[scalar-relativistic CCSD(T)] an isolated pair of neutral He and Rh atoms, lowest electronic state found, head-on collision, by centre-of-mass energy (remark: not checked against measurements): minimum approach distance at an energy of 1 eV = 1.488 Å, minimum approach distance at an energy of 10 eV = 1.069 Å, minimum approach distance at an energy of 30 eV = 0.854 Å, minimum approach distance at an energy of 100 eV = 0.622 Å, minimum approach distance at an energy of 300 eV = 0.4404 Å, minimum approach distance at an energy of 1000 eV = 0.2701 Å
[scalar-relativistic LDA] single gas-phase pair of neutral S and V atoms, lowest state found, referenced to the free atoms (remark: not checked against measurements): pair interaction energy at an interatomic distance of 0.5 Å = 784.1 eV, pair interaction energy at an interatomic distance of 0.6 Å = 465.1 eV, pair interaction energy at an interatomic distance of 0.7 Å = 290.3 eV, pair interaction energy at an interatomic distance of 0.8 Å = 175.8 eV, pair interaction energy at an interatomic distance of 0.9 Å = 104.1 eV, pair interaction energy at an interatomic distance of 1 Å = 62.41 eV